First-principles data

We ran r²SCAN on Cu2CdSnSeTe3 (Cm) ([100] axis strained uniaxially by -1%) and found that its cell length a is 8.613 Å, its b is 8.713 Å, its lattice parameter c is 7.453 Å, its density ρ is 5.937 g/cm³, its average nearest-neighbor distance ⟨d_NN⟩ is 2.543 Å and its minimum first-shell coordination distance d_min of Te is 2.570 Å. When LiLuNiPb (F-43m) (biaxially strained by +0.5% in the (001) plane) is calculated with LDA (remark: doubtful: the gap is so narrow that the bands may be inverted), the conduction-band effective mass is 0.64 mₑ. We ran MACE-MPA-0 (machine-learned potential) on Y4PtAl3 (Pmm2) (biaxially strained by -4.5% in the (010) plane) and found that its ΔE vs. the undeformed cell is 28.73 meV atom⁻¹ and its mean biaxial stress (tension positive) is -4.727 GPa. We ran LAK on AuCuFe2O4 (P-6m2) (biaxially strained by -1.2% in the (0001) plane) and found that its net spin moment is 1.25 μB/atom.